Formula	Symmetry	Case	Functional	Remark	Result
α-cristobalite SiO₂(101) slab terminated by 4.9 single Si–OH groups per nm² of surface	-	etch step (*CH2)SiF2(CH3) + H2O(g) → *CH3 + SiF2(CH3)(OH)(g) (H2O breaking the last Si-C back bond), lateral cell size: 1.63 nm²	HSE06-D3(BJ)//r2SCAN+rVV10	-	calculated gap of the thin slab with its surface states (before the step) 7.41 eV; highest occupied level of the slab (before the step, relative to vacuum) -8.80 eV; lowest unoccupied level of the slab (before the step, relative to vacuum) -1.39 eV; calculated gap of the thin slab with its surface states (at the transition state) 5.68 eV; calculated gap of the thin slab with its surface states (after the step, with any gaseous product gone) 7.48 eV; highest occupied level of the slab (after the step, with any gaseous product gone, relative to vacuum) -8.80 eV
AlN in non-crystalline form	-	one Ne atom	r2SCAN on r2SCAN+rVV10 geometries	not checked against measurements; a learned potential made the glass	barrier to permeation (highest point of the easiest path through the glass, relative to the free gas, median over 5 cells) 4.15 eV
the aqueous conversion of [Hg(NO3)(H2O)5]⁺ (octahedral, singlet, ligand bound by 1 O) to [Hg(NO3)(H2O)4]⁺ (octahedral, singlet, ligand bound by 2 O)	-	balanced by liquid water; ligand, in any protonation state: nitrate	ωB97M-V/SMD//B3LYP-D4 with no outer waters	not checked against measurements	standard Gibbs energy change at 25 °C -8.9 kJ/mol
gas-phase ion-pair formation e⁻ + MoF5(NHtBu) → MoF5⁻ + NHtBu⁺ (rearranged) + e⁻	-	-	B2GP-PLYP-D3(BJ)//ωB97X-D3(BJ)	not checked against measurements	thermochemical threshold energy at 0 K 4.15 eV
Mo deposition on an Mo(321) substrate by thermal ALD with sequential exposures to Mo(CO)₆ and then HCOOH	-	doses: 10 Pa for 2 s then 100 Pa for 10 s, with 5 s purges	a mean-field microkinetic model on r2SCAN+rVV10//rev-vdW-DF2 (worse than guessing on published processes)	this model missed its lab check; every site acts as a step edge in the model; the model has no sink for the precursor's carbon, so any that stays limits growth; saturation is unsure, as dense layers rebuild the surface; unlimited, CVD-like growth from an endless supply of gas, with solid MoO2 favoured	net Mo growth per cycle (300 °C) 5000 atoms/nm²
non-crystalline HfO₂ with 6.7 surface OH groups per square nanometer	-	reaction OH* + PhPO3H2 → C6H6O3P* + H2O (PhPO3H2 = phenylphosphonic acid), A = 1.19 nm², P = 10 Pa	transition-state theory on ωB97M-V//r2SCAN+rVV10	r2SCAN+rVV10 missed its lab check on sticking probabilities; no saddle was found; one patch of a glass that a learned potential made; other bonds change too; with estimated vibrations	log10 of the net rate per site in s⁻¹, ignoring competing reactions (150 °C) 4.3; log10 of the net rate per site in s⁻¹, ignoring competing reactions (250 °C) 4.1; log10 of the net rate per site in s⁻¹, ignoring competing reactions (350 °C) 2.6; log10 of the net rate per site in s⁻¹, ignoring competing reactions (450 °C) 2.4
initially bare Cu(111), after adsorbing 18.2 Cl per nm²	-	0.66 nm² cell	r2SCAN+rVV10	a rebuilt layer, which a real surface needn't reach; r2SCAN+rVV10's magnetism here may be an artefact	mean Bader charge before the modification (lifted surface Cu bonded to 3 Cl of the added atoms) -0.03 e; mean Bader charge after the modification (lifted surface Cu bonded to 3 Cl of the added atoms) 0.67 e; mean length of the intact back bonds to Cu before the modification (lifted surface Cu bonded to 3 Cl of the added atoms) 2.517 Å; mean length of the intact back bonds to Cu after the modification (lifted surface Cu bonded to 3 Cl of the added atoms) 2.757 Å
diamond-cubic germanium	-	O–Al complex (Oᵢ–Al_Ge), at the experimental lattice parameters, charge state -1	r2SCAN meta-GGA	-	Bader charge of Ge (one atom 2.5 Å from the defect's centre, the lower in value of 2 sorts there) -0.41 e; Bader charge of Ge (one atom 2.5 Å from the defect's centre, the higher in value of 2 sorts there) 0.59 e; Bader charge of Ge (mean over 2 atoms 2.9 Å from the defect's centre) -0.49 e; Bader charge of Ge (mean over 4 atoms 3.7 Å from the defect's centre) 0.01 e; Bader charge of Ge (one atom 3.9 Å from the defect's centre) -0.03 e; Bader charge of Ge (mean over 2 atoms 4.1 Å from the defect's centre) 0.02 e
β-Si₃N₄(0001) with NH₂ and NH coverages of 6.0 and 6.0 nm⁻²	-	etch step (*N)2(*NH)Si(CF3) + HCl(g) → (*N)2(*NH)SiCl + CHF3(g) (HCl replacing CF3), lateral cell size: 1.50 nm²	HSE06-D3(BJ)//r2SCAN+rVV10	-	lowest unoccupied level of the slab (after the step, with any gaseous product gone, relative to vacuum) -0.77 eV
α-aluminium	-	vacancy-mediated Mo diffusion on the Al sublattice, path: the lowest for long-range travel	RPBE	the same calculation in PBEsol missed its lab check	lowest principal value of the saddle's elastic dipole less the ground state's orientation average (positive if it expands the crystal) -3.3 eV; middle principal value of the saddle's elastic dipole less the ground state's orientation average (positive if it expands the crystal) 1.3 eV; highest principal value of the saddle's elastic dipole less the ground state's orientation average (positive if it expands the crystal) 6.9 eV
surface reaction cyclo[C(CHCH₃)CCHCHCH]* → cyclo[C(CCH₃)CCHCHCH]* + H* over the Si-terminated (111) plane of NiSi₂	-	-	rev-vdW-DF2	this method missed its lab check	activation barrier from the adsorbed reactant 1.23 eV
α-aluminum(III) oxide	R3̄c, #167	vacancy–Ge complex (V_O–Ge_Al), charge +1, atom: Al with 5 O at 1.83 to 1.93 Å, 2.0 Å from the defect	PBEsol ΔSCF on r2SCAN geometries	such values missed their lab check, which had only other elements	core-level Al 2p binding-energy shift (relative to the perfect crystal) 0.49 eV
third intermediate in the aqueous cleavage of the Si-N bond of Si(OH)3-NHBH2 (a cluster model of SiBN) by HF with H3O⁺	-	3 further explicit waters, etchant at 1 mol/L, its parts already together, associative path; at this point: adduct	ωB97M-V/SMD//B3LYP-D4	-	Si-N Wiberg bond order (bond to the leaving group) 0.31; intrinsic atomic orbital charge on the central Si 1.94 e; intrinsic atomic orbital charge on the leaving N -0.82 e; Si-F Wiberg bond order (new bond) 0.55
wurtzite zinc monoxide	-	vacancy–Cu complex (V_Zn–Cu_Zn), charge -2, spin 1/2, about Cs symmetry, nucleus: Zn with 4 O at 1.95 to 1.98 Å, 3.23 Å from the atom with the most spin, mean of 2 alike	HSE06 hybrid DFT	the isotropic part lacks core polarization	isotropic ⁶⁷Zn hyperfine coupling a -1.04 MHz; axial ⁶⁷Zn hyperfine coupling b (A∥ = a + 2b) 0.08 MHz
low-density amorphous structure of InGaZnO₄ at 5.53 grams per cubic centimetre	-	O atom (bonded to 3 Ga; 2.76 Å from the defect) at an O vacancy holding one H (charge -1; as H on metal; the missing O was bonded to 1 In, 1 Ga and 2 Zn; nearest metals Zn at 1.9 Å, Ga at 1.9 Å, In at 2.3 Å, Zn at 2.4 Å and Ga at 3.5 Å)	LAK on r2SCAN geometries	such values missed their lab check; a learned potential made the glass; it may ionize in a larger cell; metals trap two of the electrons, and in HSE06 such forms are almost never as stable as charge +1	quadrupole coupling C_Q of ¹⁷O 5.07 MHz
Si₂H₆ adsorbed on W(110)-(2×1)-O with 0.5 ML O in threefold hollows	-	non-dissociative adsorption, θ = 0.88 nm⁻²	r2SCAN+rVV10	at best metastable, as a reacted form is lower in r2SCAN+rVV10; some Bader basins are ill defined	net Bader charge on the adsorbate 0.06 e
otherwise H-terminated Si(110)	-	band of the symmetric Si-Cl stretch of Cl bonded to Si (one mode per cell) at the reacting site after the step SiH2Cl2(g) → SiHCl2* + H* (at two bonded surface atoms (bare Ge and bare Ge)), slab model with a cell area of 1.3 nm²	DFT (PBEsol)	not checked against measurements; the product may have lower forms; rough, from few k-points	infrared intensity (per cell, summed over both in-plane directions) 1.4 km/mol
electron-induced dipolar dissociation of gaseous HfBr₄ into Br⁻ and HfBr₃⁺	-	-	B2GP-PLYP-D3(BJ)//ωB97X-D3(BJ)	not checked against measurements	thermochemical threshold energy at 0 K 8.90 eV
wurtzite ZnO with 25% Li and 25% Ga on the cation sublattice	-	relaxed lattice parameters and positions (zero stress), one Zn₂₄Li₁₂Ga₁₂O₄₈ SQS, no configurational averaging	HSE06 hybrid DFT	this method missed its lab check	calculated band gap (counting any defect levels) 2.26 eV
F⁻-promoted Si–O bond hydrolysis of the SiO₂ cluster model Si(OSiH₃)F₂-OSiH₃ in water	-	3 extra explicit H2O, [etchant] = 1 M, associative pathway	PBE0-D3(BJ)/SMD//B3LYP-D4	this method missed its lab check; the change with temperature is unreliable	log10 of the Eyring rate per bond in s⁻¹ (80 °C, 1 mol/L of etchant) 4.0
the reaction HCl* → Cl* + H* on Si-terminated tetragonal MoSi2(112) precovered with 4.8 Si per nm²	-	1.24 nm² cell	optB88-vdW//rev-vdW-DF2	not checked against measurements; an adsorbed state may be short-lived	reaction energy (each species adsorbed separately) -1.66 eV
unsupported (111) nanosheet comprising 5 cationic layers of orthorhombic Pca21-ZrO₂	-	polar axis [001], adsorbates: Cl⁻ (positive face) and H⁺ (negative face), 1 each per 46 Å²	LDA on r2SCAN+rVV10 geometries	not checked against measurements	surface energy (mean of both faces, relative to the crystal and free HCl at 0 K) 1.04 J/m2; energy relative to the bulk monoclinic (P21/c) phase and free HCl at 0 K 337.0 meV per cation; energy of the crystal that it was cut from relative to the bulk monoclinic (P21/c) phase 40.1 meV per cation; energy change from the bare film (per pair of charges put on the faces, taking up HCl, negative if favorable) -2.824 eV
Si etch reaction in which HF₂⁻(aq) accompanied by NH₄⁺(aq) cleaves the Si-Si bond of the model cluster Si(SiH₃)(OH)₂-SiH₃	-	extra explicit H2O: 3, etchant: 1 mol/L, preassociated, mechanism: associative	PBE0-D3(BJ)/SMD//B3LYP-D4	this method missed its lab check; the change with temperature is unreliable	log10 of the Eyring rate per bond in s⁻¹ (80 °C, 1 mol/L of preassociated etchant) 2.6
elemental ruthenium	P6₃/mmc, #194	unsupported (101̄0) film with a thickness of 0.7 nm, made, atomic layers: 6, termination: Ru on both faces, cut 0.78 Å above the adjacent layer, top-face adsorbate: ordered H, 8.7 at./nm², temperature: 300 K, transport direction: [0001]	r2SCAN meta-GGA	not checked against measurements; magnetic here, unlike the bulk, perhaps spuriously; functionals differ widely on its moments	ballistic conductance per width (Fermi level shifted by -0.2 eV) 10.4 G₀/nm; ballistic conductance per width (Fermi level shifted by -0.1 eV) 9.85 G₀/nm; ballistic conductance per width (Fermi level shifted by +0.1 eV) 8.98 G₀/nm; ballistic conductance per width (Fermi level shifted by +0.2 eV) 9.96 G₀/nm